Calculated properties

r2SCAN+rVV10 with HSE06 band edges predicts that a rhombohedral potassium lanthanum sulfide (101̄4)/cubic germanium telluride (100) heterostructure has a valence offset (film less substrate) of -2.49 eV and a conduction offset (film less substrate) of 0.669 eV.

r2SCAN+rVV10 with HSE06 band edges predicts that the monoclinic niobium diantimonide (201̄)/orthorhombic yttrium orthoaluminate (001) interface (remark: this method failed a lab check: a barrier's change between two metals on one substrate) has an electron barrier of 3.37 eV and a hole barrier of 3.99 eV.

r2SCAN+rVV10 predicts that orthorhombic barium germanate (001) covered by monoclinic Nb₆C₅(111̄), fit 2 (remark: this method failed a lab check: work of separation) has a work of separation of 1.05 J/m².

r2SCAN+rVV10 gives cubic neodymium monosulfide (100) covered by tetragonal tin(101), fit 2 a work of separation of 1.07 J/m², a shortest distance across of 3.21 Å and a contact potential of 2.00 eV.

r2SCAN+rVV10 gives trigonal CaCd₂Sb₂(0001) covered by orthorhombic copper monotelluride (001) a shortest distance across of 3.04 Å and an interface dipole of 0.285 eV.

a dielectric-dependent hybrid + SOC gives the lead zirconate/barium zirconate interface, coherently strained to (001)-oriented PbZrO₃ (remark: this method failed a lab check: barrier for electrons) an electron barrier from the first layer into the second of 0.748 eV.

r2SCAN+rVV10 predicts that cubic silicon(100) covered by trigonal tin disulfide (0001), fit 2 has a shortest distance across of 2.26 Å and an interface dipole of 1.20 eV.

r2SCAN+rVV10 gives orthorhombic Ca₃AsN(100) covered by cubic silver(110) (remark: this method failed a lab check: work of separation) a work of separation of 1.37 J/m².

r2SCAN+rVV10 with HSE06 band edges predicts that the orthorhombic ditungsten carbide (111)/monoclinic hafnium oxide (111) interface (remark: this method failed a lab check: a barrier's change between two metals on one substrate) has an electron barrier of 1.34 eV and a hole barrier of 4.32 eV.

r2SCAN+rVV10 gives tetragonal RbAgO(101) covered by tetragonal titanium aluminide (101) (remark: this method failed a lab check: work of separation) a work of separation of 2.12 J/m².

r2SCAN+rVV10 with HSE06 band edges gives a tetragonal silver zinc tin sulfide (001)/cubic zinc sulfide (100) heterostructure a valence offset (film less substrate) of -0.423 eV and a conduction offset (film less substrate) of -2.50 eV.

r2SCAN+rVV10 gives cubic indium arsenide (110) covered by cubic SiGe(110) a work of separation of 1.29 J/m² and a shortest distance across of 2.36 Å.